DFT results

compound  space group  case  theory  remark  result
monoclinic O2Zr  -  Y_Zr center, 1 in 8  rVV10  doubtful: it includes the strain energy of another functional's geometry  energy of substitution 2.2 eV
Hf5ScFeSb2  Amm2  -  PBEsol  -  average bond length from Hf to its 2 closest atoms 2.736 angstrom
2H-NbS2  P63/mmc  -  rSCAN  -  near-Fermi-level density of states (DOS, window half-width ≈ 0.2 eV) 0.845 states/eV per atom
MoAs  P63/mmc  W substituting for Mo (site 2 of 2), 1 in 16  PBE  doubtful: it includes the strain energy of another functional's geometry  energy of substitution 0.8 eV
AlAsGaN  P3m1, No. 156  (11-20) slab, 10.6 Å film  LDA  -  calculated minimum direct energy gap 0.368 eV
GeIrNi3Si3  Pm, No. 6  Ga_Si center (next to 2 Ge, 1 Ir and 5 Ni), 1 in 12  optB88-vdW  doubtful: it includes the strain energy of another functional's geometry  energy of substitution 0.0 eV
Tl  P63/mmc  (11-20) surface, 5.2 Å film  PBEsol  -  average nearest-neighbor distance 3.343 angstrom; distance between the top and bottom atomic planes of the slab 3.423 angstrom; shortest interatomic distance d_min 3.326 angstrom
SSe3W2  Cm, No. 8  -  rev-vdW-DF2  -  volume per atom 20 Å^3/atom
MoN4W3  Pmn2_1, No. 31  -  r2SCAN  -  formation energy -0.2 eV/atom
MgC4H4O4  C2, No. 5  neutral V_O center (site 2 of 2), 26-atom cell  HSE06  -  calculated widest band gap in the vicinity of the Fermi level 4.304 eV; calculated HOMO-LUMO energy gap ΔEHL 4.304 eV
strontianite (CO3Sr)  -  -  PBE  -  calculated minimum direct energy gap 4.505 eV
L12 Fe3Pt  Pm-3m, No. 221  (111) slab, 6.5 Å film  PBE  -  net magnetic moment μ 2.3 Bohr magnetons per atom
SiSn  Imm2, No. 44  neutral Si_Sn center (site 3 of 3), 30-atom cell  LDA  -  calculated HOMO-LUMO energy gap ΔEHL 0.000 eV
rock-salt YP  Fm-3m  -  r2SCAN  -  incompressibility 89 GPa
CN2Nb2V  P-6m2, No. 187  Mo_V center, 1 in 4  PBE  -  near-Fermi-level density of states (DOS, window half-width ≈ 0.4 eV) 0.326 states/eV per atom
MoSSe  P6_3mc, No. 186  freestanding sheet, 2 layers  PBE+D3(BJ)  doubtful  conduction band minimum below the vacuum level 3.6 eV
Cd4S3Te  Pm-3m, No. 221  -  r2SCAN  -  formation energy -0.5 eV/atom
O5ScSiY  C2, No. 5  neutral V_O center (site 9 of 10), 32-atom cell  HSE06+D3(BJ)-ATM  -  calculated widest band gap in the vicinity of the Fermi level 3.904 eV; calculated HOMO-LUMO energy gap ΔEHL 3.904 eV
Fe2Sc3InS8  R-3m  -  PBE  -  maximum site-projected spin moment 3.186 μB; enthalpy of mixing ΔH_mix from the Fd-3m end members FeIn2S4 and FeSc2S4 13.87 meV per atom
NNbTa  P31m, No. 157  C_N center (site 1 of 2), 1 in 9  r2SCAN  -  cell length a 5.310 angstrom; unit-cell edge length c 4.956 angstrom; average nearest-neighbor distance at the 6-coordinate dopant site 2.170 angstrom; atomic volume change ΔΩ/Ω0 0.338 %
HgMg3STe3  P3m1, No. 156  (11-20) slab, 4.5 Å film  HSE06@PBE  -  calculated minimum direct energy gap 3.151 eV
AlGaO3  R32, No. 155  neutral V_Al center, 40-atom cell, from the pure elements  PBE  doubtful: it includes the strain energy of another functional's geometry  ΔEf 11.8 eV
GaInSeTe  Cm, No. 8  freestanding sheet, 3 layers  HSE06@PBE  -  calculated VBM–CBM gap 1.0 eV
C2Cs2Pt  P-3m1, No. 164  -  SevenNet-l3i5 (machine-learned potential)  -  formation energy -0.1 eV/atom
Al5C6Nb  C2/m, No. 12  -  PBE  -  near-Fermi-level density of states (DOS, window half-width ≈ 0.4 eV) 0.486 states/eV per atom
zinc-blende AlN  -  C_N center, 1 in 27  r2SCAN  -  net spin magnetization integrated over the cell 1 μB; maximum site-projected spin moment 0.358 μB
As3Ga2In  Imm2, No. 44  (100) slab, 6.1 Å film  PBE  -  valence band maximum below the vacuum level 4.9 eV
NiPtSi2  -  (110)-oriented slab, about 9 Å thick, with Ru for the outermost Ni  PBE  -  near-Fermi-level density of states (DOS, window half-width ≈ 0.2 eV) 0.372 states/eV per atom
MgCdSSe  P3m1  (11-20) surface, 8.3 Å film  r2SCAN  -  valence band maximum below the vacuum level 6.6 eV
AlIn2N5Sc2  Imm2, No. 44  neutral V_Sc center (site 2 of 2), 30-atom cell  PBEsol  -  mean radial displacement of the defect's first coordination shell (positive outward) 0.133 angstrom; displacement d_max of the most displaced host atom 0.156 angstrom
Ge3Si5W4  Cm, No. 8  vanadium at the W position (site 2 of 4), 1 in 12  PBEsol  -  near-Fermi-level density of states (DOS, window half-width ≈ 0.4 eV) 0.202 states/eV per atom
CrSiTe3  -  freestanding sheet  SevenNet-l3i5 (machine-learned potential)  -  formation energy -0.2 eV/atom